crystal  case  method  max. harmonic vib. freq. [cm^-1]
aqueous [Co(NO2)(H2O)4]⁺  distorted octahedral, quartet, ligand bound by 2 O; ligand, in any protonation state: nitrite  B3LYP-D4/C-PCM with no outer waters  3826
[SnF2(OH)2(H2O)2] in aqueous solution  octahedral, singlet  B3LYP-D4/C-PCM with no outer waters  3793
Ba(C2H4O7P2)(H2O)6²⁻ ion in water solution  distorted capped square antiprismatic, singlet, ligand bound by 3 phosphoryl O, protonated at alcohol O; ligand, in any protonation state: 1-hydroxyethane-1,1-diphosphonate  B3LYP-D4/C-PCM with no outer waters  3846
aqueous [Zr(C2H5O7P2)(OH)(H2O)4]  dodecahedral, singlet, ligand bound by 3 phosphoryl O, protonated at alcohol O and phosphoryl O; ligand, in any protonation state: 1-hydroxyethane-1,1-diphosphonate  B3LYP-D4/C-PCM with no outer waters  3819
C4H13N3 molecule in water  singlet; ligand, in any protonation state: diethylenetriamine  B3LYP-D4/C-PCM with no outer waters  3567
GaF5²⁻ ion in water solution  trigonal bipyramidal, singlet  B3LYP-D4/C-PCM with no outer waters  516
[In(C5HF6O2)(H2O)4]²⁺(aq)  octahedral, singlet, ligand bound by 2 carbonyl O; ligand, in any protonation state: hexafluoroacetylacetonate  B3LYP-D4/C-PCM with no outer waters  3790
[Mg(HO2)(H2O)5]+ in water  octahedral, singlet, ligand bound by 1 O, protonated at O; ligand, in any protonation state: peroxide  B3LYP-D4/C-PCM with no outer waters  3841
[Ni(CH3S)(H2O)5]+ in water  octahedral, triplet, ligand bound by 1 thiol S; ligand, in any protonation state: methanethiolate  B3LYP-D4/C-PCM with no outer waters  3830
[Zn(C3H4N2)(H2O)5]²⁺(aq)  octahedral, singlet, ligand bound by 1 ring N, protonated at ring N; ligand, in any protonation state: pyrazole  B3LYP-D4/C-PCM with no outer waters  3828
[Ga(C7H5O2)(H2O)5]²⁺(aq)  octahedral, singlet, ligand bound by 1 carboxyl O; ligand, in any protonation state: benzoate  B3LYP-D4/C-PCM with no outer waters  3792
[HfCl(OH)3(H2O)2] in aqueous solution  distorted octahedral, singlet  B3LYP-D4/C-PCM with no outer waters  3845